Computed values

We ran rev-vdW-DF2 on the band of the symmetric C-H stretch of CH3 bonded to Al (the higher in wavenumber of 2 such; one mode per cell) at the reacting site before the step AlMe2* → AlMe* + Me* (earlier: AlMe3 monomer dissociates at its bond to Me) on uncovered amorphous InGaZnO4 (1.2 nm² per periodic cell) (remark: one small patch, and a learned potential made the glass) and found that its d_avg of the bonds involved in the stretching mode is 1.105 Å.

We ran r2SCAN+rVV10 on Ni/2H-MoS2 (adatom on a free-standing monolayer, εxx = εyy = +4%) (remark: not checked against measurements) and found that its uncharged-defect formation energy (μ_Ni from bulk fcc Ni) is 1.41 eV.

When the decomposition of SiI2OH* to SiI2* + OH* on the Si-terminated (10-11) facet of hexagonal-phase MoSi2 is calculated with harmonic transition-state theory on r2SCAN+rVV10//rev-vdW-DF2 (remark: the same calculation in rev-vdW-DF2 missed its lab check on barriers; the surface itself rearranges), the log10 of the backward rate constant in site⁻¹ s⁻¹ at 300 °C and unit coverages is 8.1.

We ran HISS on N_{O} in cubic Y2O3 (Ia-3, #206) (M_tot = 1 μ_B at q = +4, M_tot = 2 μ_B at q = +3, metastable state at q = +3) (remark: it has rearranged away from the named sites; one charge is never the lowest (negative U); a lower electronic state was found; the host also self-traps holes; such barriers missed their lab check, and real ones can be far lower) and found that its classical hole capture barrier at charge +3 from the configuration coordinate diagram is 1.37 eV and its activation barrier for capture of a hole at charge +3, Marcus model is 1.17 eV.

When a N_{C}-V_{Si} pair in 4H-SiC (C_h–Si_k site pair, total magnetization 2 μ_B (q = -1) and 1 μ_B (q = -2)) is calculated with DD-r2SCAN, the configuration coordinate displacement ΔQ for the -1/-2 transition is 0.71 amu^½ Å and the largest atomic displacement between the -1 and -2 charge states is 0.06 Å.

We ran RPBE-D3//r2SCAN+rVV10 on Ta(NMe2)5 adsorbed on bare monoclinic HfO2(001) (coverage 0.95 per nm², reacted: split into TaC8H24N4 (on Hf and O) and C2H6N (on Hf), 1 Ta-N bond opened) (remark: not checked against measurements; the clean slab may have lower forms; other products may be lower) and found that its E_ads for reactive adsorption from the gas phase (negative if exothermic) is -2.33 eV.

When an In atom (with a share of the trapped electrons; neighbours O at 2.18, 2.21, 2.22 and 2.35 Å; nearest metal Zn at 2.65 Å; 1.7 Å from the defect) at an O vacancy (charge 0; the missing O was bonded to 2 In and 2 Zn; nearest metals In at 1.7 Å, Zn at 2.1 Å, Zn at 2.4 Å, In at 2.6 Å and Zn at 3.2 Å) in amorphous indium zinc oxide with an atomic In:Zn ratio of 1:2 is calculated with r²SCAN (remark: a learned potential made the glass; it may ionize in a larger cell), the number of s electrons gained within the atom's sphere on introducing the defect is 0.14.

We ran rev-vdW-DF2 on the reaction Al(EtCp)I2* → Al(EtCp)I* + I* on Al-terminated Ni2Al3(10-11) (remark: this method missed its lab check) and found that its apparent activation energy relative to the gas-phase reactant is -2.89 eV.

When a C_{O}-Na_{i} pair in alpha-quartz SiO2 (P3_221, #154) (ground-state configuration in each charge state) is calculated with r²SCAN (remark: not checked against measurements), the lowest principal value of the force dipole tensor at defect charge q = -1, Fermi level at the top of the valence band (positive when it dilates the crystal) is 2.2 eV, the middle principal elastic dipole moment at charge -1, Fermi level at VBM (sign convention: positive expands the crystal) is 5.8 eV and the maximum eigenvalue of the elastic dipole tensor Pij for q = -1 and EF = E_VBM (positive = expansive) is 10.9 eV.

When a C_{As}-Ga_{As} pair in GaAs (charge -1, Cs symmetry, local vibrational mode: the highest of 3) is calculated with r²SCAN (remark: the structure may be metastable in r2SCAN; a nearby empty level may soften the modes too much; may depend on the cell's size and k-points), the harmonic frequency is 587 cm⁻¹ and the harmonic wavenumber ν̃ with the defect's carbon-12 atom replaced by carbon-13 is 566 cm⁻¹.

When the (31-41) twin boundary in Mg-type Hf is calculated with r²SCAN, the distance from the centre of the largest interstitial void to the nearest atomic nucleus is 2.25 Å.

When Sc-substituted m-phase ZrO2 (P21/c) with a Sc cation fraction of 12.5% and a compensating O-vacancy fraction of 3.12% (coherent with the (001) plane of the polar phase at -2% biaxial strain, in its own most stable orientation, one SQS supercell (Zr28Sc4O62)) is calculated with PBEsol (remark: not checked against measurements), the shortest lattice parameter of the pseudocubic cell is 4.952 Å, the bpc (apc ≤ bpc ≤ cpc) is 5.114 Å and the length of the longest pseudocubic cell edge is 5.381 Å.

We ran RPBE on rescaled r2SCAN geometries on an extra B atom in amorphous Ta4N5 (mean over cells, without zero-point energy) (remark: not checked against measurements; the chain of hops may not join up in DFT; for H in metallic glasses such barriers are mostly above the measured ones; a learned potential made the glass) and found that its activation energy of permeation per B atom, w.r.t. α-rhombohedral B is 2.34 eV.

When the ligand transfer F* + BCl3 → Cl* + BFCl2, which hands Cl to a top Sc atom (originally bonded to 6 F) on sixfold-coordinated site on ScF3(100) (1.62 nm² slab cell) is calculated with rev-vdW-DF2//r2SCAN+rVV10 (remark: not checked against measurements), the E_ads before reaction (negative = bound) is -0.93 eV, the reaction energy ΔE = E(separated products) − E(separated reactants) is -0.42 eV, the reaction energy with products still adsorbed, relative to the separated reactants is -1.48 eV and the E_des of the gaseous product is 1.05 eV.

We ran TASK on an O vacancy with 2 N in place of 2 O beside it near the interface of Al2O3 on GaN(0001) (depth 0.8 Å in a-Al2O3 from interface 1 with the Ga face (0001) of GaN) (remark: one site in one model; the glass itself may hold the carrier; involves a charge at which two N have bonded as N2 or its anion; the defect moves or rebonds away from this site; includes a wider rearrangement of the stack; the same calculation in HSE06 missed its lab check) and found that its trap energy ET − EV for the +4/+3 transition, with respect to the GaN valence band is 0.46 eV and its trap energy ET − EV for the +3/0 transition, with respect to the GaN valence band is 0.31 eV.

When the gas-phase dissociative electron attachment e⁻ + Ti(CH2tBu)Cl3 → TiCl3⁻ + CH2tBu is calculated with r2SCAN-D4//ωB97X-D3(BJ) (remark: not checked against measurements), the 0 K thermochemical limit for the reaction is 0.36 eV.

We ran PBEsol ΔSCF on r2SCAN+rVV10 geometries on a C atom (bonded to 3 H and C; one of 3 alike) of intact adsorbed (3-aminopropyl)triethoxysilane on amorphous Al2O3 with a surface OH density of 7.2 nm⁻² (θ = 0.45 nm⁻²) (remark: not checked against measurements; one small patch, and a learned potential made the glass; the surface is metastable, as it has a lower form) and found that its core-level C 1s binding-energy shift (relative to C bonded to 3 H and C in gaseous APTES) is -0.04 eV.

When interstitial oxygen near the interface between amorphous Al2O3 and the underlying amorphous In3GaZn2O8 (1.3 Å from interface 1 in a-Al2O3, bonded to 2 O for q = +2 and to 3 Al for q = -2) is calculated with HISS (remark: one site in one model; a metastable level in HSE06; includes a wider rearrangement of the stack; the defect moves or rebonds away from this site; not converged with the cell's size; its depth differs with its charge; the same calculation in HSE06 missed its lab check), the defect level (0/-1) above EV of a-In3GaZn2O8 is 2.91 eV.

When N on O's site next to Sn on Ga's site in beta-Ga2O3 (C2/m) (in its lowest form at each charge) is calculated with HSE06 (remark: the supercell may bias an open shell's anisotropy; not checked against measurements), the lowest principal value of the force dipole tensor at defect charge q = +1, Fermi level at the top of the valence band (positive when it dilates the crystal) is 6.4 eV, the middle principal elastic dipole moment at charge +1, Fermi level at VBM (sign convention: positive expands the crystal) is 9.6 eV and the maximum eigenvalue of the elastic dipole tensor Pij for q = +1 and EF = E_VBM (positive = expansive) is 11.9 eV.

When an ordered monolayer of the phosphonic acid C8H19O3P (R-PO(OH)2 → RPO3H* + H*, R = octyl, H* on a surface anion) on clean GaN(10-10) surface (Γ = 2.43 molecules nm⁻², 2/cell) is calculated with optB88-vdW on rev-vdW-DF2 geometries (remark: not checked against measurements; protons moved, so the layer isn't quite the equation's product), the average reaction energy per adsorbate (uncoated surface and gas as reference, negative = favourable) is -6.02 eV.

When a short-circuited capacitor of tetragonal P4mm PbZr0.5Ti0.5O3(001) with VN(001) electrodes (17 cation planes thick, ending in PbO, ordered alloy, rock-salt VN strained to fit the film, abrupt single-domain model) is calculated with r2SCAN+rVV10 (remark: not checked against measurements; carriers spilled into the film in r2SCAN+rVV10, so barriers and fields reflect a pinned band edge, not the interface), the ratio of the out-of-plane polarization in the middle of the film to that of the bulk is 105 %.

When a Be_{Al}-V_{Al} pair in AlN (charge -1, spin 3/2, about Cs symmetry, nucleus: Al with 4 N at 1.87 to 1.91 Å, 3.67 Å from the atom with the most spin, mean of 2 alike) is calculated with HSE06 (remark: a state with opposed spins is lower; the ground state is unsure), the aluminum-27 nuclear quadrupole coupling eQV_zz/h is 4.45 MHz, the η is 0.84, the site spin magnetisation (Voronoi-cell integration) is 0.000 electrons, the l = 0 projected spin population in the atom's PAW sphere is -0.003 electrons, the Np↑ − Np↓ in the atom's PAW sphere is -0.005 electrons and the atomic d spin population ρd (PAW sphere) is 0.004 electrons.

When the reaction 1/2 Br2(g) → Br(surface) on InP (110) surface, bare before adsorption, with 12.2 × 10¹⁴ Br atoms/cm² adsorbed (1.47 nm² slab cell) is calculated with HSE06//r2SCAN+rVV10 (remark: r2SCAN+rVV10 missed its lab check on metals; a rebuilt layer, which a real surface needn't reach), the mean energy of reaction for building up this coverage from zero is -1.16 eV and the incremental reaction energy, averaged from 10.9 per nm² up to this coverage is -0.95 eV.

We ran transition-state theory on PBEsol with r2SCAN+rVV10's prefactor on the P monomer on monolayer MoTe2 (remark: the same calculation in r2SCAN+rVV10 missed its lab check on barriers; only a scale, as the barrier is under 3 kT) and found that its adatom hop rate per path along the easy diffusion direction at 25 °C is 9.8e+10 s⁻¹, its adatom hop rate per path along the easy diffusion direction at 100 °C is 1.5e+11 s⁻¹, its adatom hop rate per path along the easy diffusion direction at 250 °C is 2.5e+11 s⁻¹ and its adatom hop rate per path along the easy diffusion direction at 400 °C is 3.3e+11 s⁻¹.